Simulation summary

formula; case; method; remark; result
amorphous SiO2 surface bearing 4.1 OH groups per nm²; "reaction O-H* + O-POCl2* → (O)2POCl* + HCl (later ligand exchange; following O-H* + POCl3 → O-POCl2* + HCl; the grafted P is bonded to one O of the surface), slab model with a 1.45 nm² lateral cell"; transition-state theory on RPBE//r²SCAN+rVV10; "r2SCAN+rVV10 missed its lab check on barriers; one patch of a glass that a learned potential made"; "base-10 logarithm of the barrier-crossing rate constant in s⁻¹ at 100 °C -14.8; base-10 logarithm of the barrier-crossing rate constant in s⁻¹ at 200 °C -9.2; base-10 logarithm of the barrier-crossing rate constant in s⁻¹ at 300 °C -5.6; base-10 logarithm of the barrier-crossing rate constant in s⁻¹ at 400 °C -3.1"
β-Si3N4(0001) slab capped with 6.0 OH/nm² and 6.0 NH/nm²; "etch step (*N)Si(OH)3 + H2O(g) + H2O(g) → *NH + H2O(g) + Si(OH)4(g) (H2O breaking the last Si-N back bond, with a second H2O as the proton's relay; once the site has reacted with 2 H2O), simulation box with 1.50 nm² in-plane area"; transition-state theory on HSE06-D3(BJ)//r²SCAN+rVV10 with a ωB97M-V cluster correction; "r2SCAN+rVV10 missed its lab check on barriers; a higher saddle may lie on the way; the reference surface relaxed to a lower form; the surface is metastable, as it has a lower form"; "log base 10 of the per-second reaction rate constant of the adsorbed species at 25 °C -23.9; log base 10 of the per-second reaction rate constant of the adsorbed species at 250 °C -9.2; log base 10 of the per-second reaction rate constant of the adsorbed species at 600 °C -1.5"
dimerized silicon (100)-(2×1) with one Si–H bond per dimer atom; reaction Si-H* + SiH2Me2 → Si-SiHMe2* + H2 (ligand exchange on a hydrogen-ended surface), simulation box cross-sectional area: 1.18 nm2; transition-state theory on HSE06-D3(BJ)//r²SCAN+rVV10; not checked against measurements; "base-10 log of the elementary-step rate constant, in s⁻¹, from the adsorbed initial state at 300 °C -6.3; base-10 log of the elementary-step rate constant, in s⁻¹, from the adsorbed initial state at 400 °C -3.4"
otherwise adsorbate-free Si(001)(2×1) whose topmost atomic layer is Ge; "reaction SbH* → Sb* + H* (decomposition of an adsorbed fragment; the group's H moves to a surface Ge atom that is bonded to its site) bridging neighbouring atoms of two dimers in one row (Ge and Ge), simulation box cross-sectional area: 2.36 nm2"; transition-state theory on RPBE//r²SCAN+rVV10; "r2SCAN+rVV10 missed its lab check on barriers; a state with two lone dangling bonds may have a lower, spin-polarized form"; "common logarithm of the barrier-crossing rate coefficient in s⁻¹ at 400 °C 9.0; common logarithm of the barrier-crossing rate coefficient in s⁻¹ at 600 °C 9.9; common logarithm of the barrier-crossing rate coefficient in s⁻¹ at 800 °C 10.4; common logarithm of the barrier-crossing rate coefficient in s⁻¹ at 1000 °C 10.8"